double half-Heusler Ti<sub>2</sub>FeNiSb<sub>2</sub> / HSEsol / density: 7.48 g/cm³ / energy above competing phases: -22 meV/atom
LiBe<sub>2</sub>GaSe<sub>4</sub> (Pmn2<sub>1</sub>, no. 31) / r2SCAN+rVV10 / density: 4.33 g/cm³ / energy above competing phases: 32 meV/atom / cohesive energy: 3.86 eV/atom
Zr<sub>4</sub>Mo<sub>4</sub>Ge<sub>3</sub>C<sub>5</sub> (P-3m1, no. 164) / PBEsol / density: 7.84 g/cm³ / energy above competing phases: 36 meV/atom / states at Fermi level: 0.44 per eV per atom
Ag3Sn4 (R-3m) / r2SCAN / density: 7.85 g/cm³ / energy above competing phases: 111 meV/atom / cohesive energy: 2.96 eV/atom / states at Fermi level: 0.39 per eV per atom
Cs<sub>5</sub>InPb<sub>8</sub> (R-3m, no. 166) / r2SCAN+rVV10 / density: 6.79 g/cm³ / energy above competing phases: -8 meV/atom / cohesive energy: 2.58 eV/atom
BaCuInS3 (Cmcm) / vdW-DF3-opt2 / density: 5.22 g/cm³ / energy above competing phases: 33 meV/atom
Ag<sub>2</sub>CdGeO<sub>4</sub> (I-4, no. 82) / r2SCAN / density: 6.93 g/cm³ / energy above competing phases: 72 meV/atom / cohesive energy: 3.77 eV/atom / states at Fermi level: 0.02 per eV per atom
AlSeBr (P63mc) / r2SCAN+rVV10 / density: 3.79 g/cm³ / energy above competing phases: -13 meV/atom / cohesive energy: 3.76 eV/atom [experiment: AlSeBr (monoclinic, P21/m): density = 2.98 g/cm³]
MgPtBi (F-43m, no. 216) / r2SCAN / density: 10.53 g/cm³ / cohesive energy: 3.83 eV/atom / states at Fermi level: 0.37 per eV per atom
Cs2CoUO6 (Immm) / r2SCAN+U / density: 5.29 g/cm³ / energy above competing phases: 51 meV/atom
AlTi<sub>7</sub>N<sub>8</sub> (P4/mmm, no. 123) / r2SCAN / density: 5.26 g/cm³ / energy above competing phases: 54 meV/atom / cohesive energy: 6.52 eV/atom / states at Fermi level: 0.36 per eV per atom
ZrNb<sub>5</sub> (P4/mmm, no. 123) / r2SCAN / density: 8.15 g/cm³ / cohesive energy: 6.26 eV/atom / states at Fermi level: 1.51 per eV per atom